Simulation summary

We ran ωB97M-V//ωB97X-D3(BJ) on the gas-phase ion-pair formation e⁻ + VO(OH)3 → V(OH)3⁺ + O⁻ + e⁻ (remark: not checked against measurements; unsure, as CCSD(T) disagrees) and found that its thermodynamic threshold energy at 0 K is 11.94 eV.

We ran B2GP-PLYP-D3(BJ)//ωB97X-D3(BJ) on the gas-phase dissociative electron attachment e⁻ + SiF3(NHtBu) → SiF2(NHtBu) + F⁻ (remark: not checked against measurements) and found that its thermodynamic threshold energy at 0 K is 3.62 eV.

When the gas-phase dissociative electron attachment e⁻ + AlH2(NEtMe2) → AlH2⁻ + NEtMe2 is calculated with CCSD(T)//ωB97X-D3(BJ) (remark: not checked against measurements), the thermodynamic threshold energy at 0 K is 0.11 eV.

We ran ωB97M-V//ωB97X-D3(BJ) on the gas-phase dissociative electron attachment e⁻ + SnCl2(C2H4) → SnCl(C2H4)⁻ + Cl (remark: not checked against measurements) and found that its thermodynamic threshold energy at 0 K is 2.12 eV.

When dissociative ionization of gaseous C2HCl3 by electron impact to give rearranged CCl2CH⁺, neutral Cl and 2 outgoing electrons (parent molecule: trichloroethylene) is calculated with r2SCAN-D4//ωB97X-D3(BJ), the thermodynamic threshold energy at 0 K is 12.40 eV.

When the gas-phase dissociative ionization e⁻ + RuCpCl(CO)2 → RuCpCl(CO) + CO⁺ + 2 e⁻ is calculated with PBE0-D3(BJ)//ωB97X-D3(BJ) (remark: not checked against measurements), the thermodynamic threshold energy at 0 K is 15.67 eV.

When the gas-phase dissociative ionization e⁻ + NEt → C2H5⁺ + N + 2 e⁻ (parent molecule: ethylnitrene) is calculated with CCSD(T)//ωB97X-D3(BJ) (remark: not checked against measurements), the thermodynamic threshold energy at 0 K is 11.08 eV.

When the gas-phase dissociative ionization e⁻ + P(O)H2 → PH2⁺ + O + 2 e⁻ is calculated with PBE0-D3(BJ)//ωB97X-D3(BJ) (remark: not checked against measurements), the thermodynamic threshold energy at 0 K is 14.59 eV.

We ran r2SCAN-D4//ωB97X-D3(BJ) on gas-phase dissociative attachment (e + GeCl2(NH2) → NH2 + GeCl2⁻) (remark: not checked against measurements) and found that its thermodynamic threshold energy at 0 K is 0.15 eV.

We ran CCSD(T)//ωB97X-D3(BJ) on the gas-phase dissociative electron attachment e⁻ + TeMe(NCO) → Te(NCO)⁻ + CH3 (remark: not checked against measurements) and found that its thermodynamic threshold energy at 0 K is -0.27 eV.

When the gas-phase dissociative electron attachment e⁻ + POF3 → POF2⁻ + F is calculated with PBE0-D3(BJ)//ωB97X-D3(BJ) (remark: not checked against measurements), the thermodynamic threshold energy at 0 K is 2.73 eV.

When the gas-phase DEA reaction MgBr(NH2) + e⁻ → Mg(NH2) + Br⁻ is calculated with CCSD(T)//ωB97X-D3(BJ) (remark: not checked against measurements), the thermodynamic threshold energy at 0 K is 0.97 eV.